DFT results

compound; system; method; remark; result
antipolar Pbca HfO2 with cation-site fractions of 12.5% V and 3.12% compensating vacancies; stress-free, one quasi-random Hf27V4O64 cell; r2SCAN+rVV10; -; "effective coordination number of vanadium 4.1; average bond distance of V to its bonded neighbors 1.819 Å; effective coordination number of hafnium 6.7; average bond distance of Hf to its bonded neighbors 2.125 Å; effective coordination number of oxygen 3.1; average bond distance of O to its bonded neighbors 2.066 Å"
anatase TiO2 supercell of 8 formula units with 1 V substituting for Ti and 1 N for O; lowest arrangement found, stress-free, space group Cm; r2SCAN+rVV10; not checked against measurements; "V effective coordination number 4.5; maximum deviation of vanadium from its ideal crystallographic position 0.28 Å; maximum deviation of oxygen from its ideal crystallographic position 0.06 Å; maximum deviation of nitrogen from its ideal crystallographic position 0.14 Å"
polar orthorhombic (Pca21) Hf0.5Zr0.5O2 with Ga on 9.38% of the cation sites and V on 9.38% of the cation sites; stress-free, one quasi-random Hf13Zr13Ga3V3O64 cell; r2SCAN+rVV10; -; "effective coordination number of vanadium 4.5; average bond distance of V to its bonded neighbors 1.809 Å; effective coordination number of oxygen 2.9; average bond distance of O to its bonded neighbors 2.056 Å"
tetragonal P42/nmc HfO2 co-doped with V on 12.5% of cation sites and N on 6.25% of anion sites; stress-free, one quasi-random Hf28V4O60N4 cell; r2SCAN+rVV10; the tetragonal cell is distorted, and is tetragonal only on average; "effective coordination number of vanadium 4.1; average bond distance of V to its bonded neighbors 1.803 Å; effective coordination number of hafnium 6.3; average bond distance of Hf to its bonded neighbors 2.120 Å; effective coordination number of oxygen 3.1; average bond distance of O to its bonded neighbors 2.085 Å"
Al/V co-substituted anatase TiO2 with 1 Al and 1 V on the Ti sublattice per 16 f.u.; lowest arrangement found, stress-free, space group P1; r2SCAN+rVV10; not checked against measurements; "V effective coordination number 5.3; maximum deviation of vanadium from its ideal crystallographic position 0.20 Å; average length of the bonds to aluminum 1.912 Å; min. Al bond length 1.883 Å; Al effective coordination number 5.9; maximum deviation of aluminum from its ideal crystallographic position 0.03 Å"
nonpolar orthorhombic Pbcn Hf0.5Zr0.5O2 co-doped with 6.25% V on the cation sublattice and 3.12% N on the anion sublattice; stress-free, one quasi-random Hf15Zr15V2O62N2 cell; r2SCAN+rVV10; -; "effective coordination number of vanadium 4.2; average bond distance of V to its bonded neighbors 1.832 Å; effective coordination number of hafnium 5.8; average bond distance of Hf to its bonded neighbors 2.078 Å; effective coordination number of zirconium 5.7; average bond distance of Zr to its bonded neighbors 2.095 Å"
(Ga, V) co-doped rutile TiO2 with 1 Ga and 1 V on Ti sites in 8 formula units; lowest arrangement found, stress-free, space group P1; r2SCAN+rVV10; not checked against measurements; "V effective coordination number 4.3; maximum deviation of vanadium from its ideal crystallographic position 0.28 Å; average length of the bonds to gallium 1.977 Å; min. Ga bond length 1.951 Å; Ga effective coordination number 6; maximum deviation of gallium from its ideal crystallographic position 0.03 Å"